Simulation summary

| formula | space group | system | functional | remark | result |
|---|---|---|---|---|---|
| Co$_2$FePd | P4/nmm, #129 | - | PBEsol | - | lowest optical phonon frequency at Γ (imaginary shown as negative) 94.14 cm^-1 |
| NbAs (niobium arsenide) | Pnma, #62 | in the MoAs lattice | PBEsol | - | reflectance at 589 nm 46.93 %; n at 589 nm 3.627; n at 193 nm 2.211; extinction coefficient at 193 nm 2.601 |
| MnPt4Li3 | Pmmm | - | BEEF-vdW | doubtful: it includes the strain energy of another functional's geometry | ΔH$_f$ -0.52 eV atom⁻¹ |
| NbV2Ge | Ama2 | - | PBEsol | - | volume per atom 14.3 Å3/atom |
| TiW3S7Te | P3m1 | - | rVV10 | - | volume per atom 19.7 Å3/atom |
| W$_2$Fe$_3$P | P6$_3$/mmc, #194 | - | PBEsol+DMFT | - | largest long-lived d-shell local moment in the paramagnetic state 0.505 μ_B; instantaneous d-shell moment (maximum over sites) 1.797 μ_B; m*/m$_{band}$ 1.527 |
| MoSTe | R$\bar{3}$m, #166 | in the TiSTe lattice | rev-vdW-DF2 | - | near-Fermi-level density of states (DOS, window half-width ≈ 0.2 eV) 0.416 states/eV per atom |
| Cd$_3$Mg$_3$S$_2$Te$_4$ | P3m1, #156 | - | PBEsol | - | elastic constant C$_{13}$ 30.94 GPa; elastic constant C$_{33}$ 68.29 GPa; elastic constant C$_{44}$ 11.31 GPa; ν (Hill average) 0.360; polycrystalline P-wave velocity 3.661 km/s; transverse sound velocity v$_t$ of the polycrystalline aggregate 1.711 km/s |